wurtzite ZnO [P63mc], hafnium atom occupying a zinc lattice site (Hf(Zn)) / DD-RSH-CAM + a hydrogenic model with r2SCAN's band mass (remark: spin-orbit coupling matters here, and is left out; less sure for a partly filled d or f shell; the host's gap may be too wide) / transition level above valence band (+2/+1) 3.81 eV / transition level below conduction band (+2/+1) 0.13 eV / transition level above valence band (+1/0) 3.91 eV / transition level below conduction band (+1/0) 0.03 eV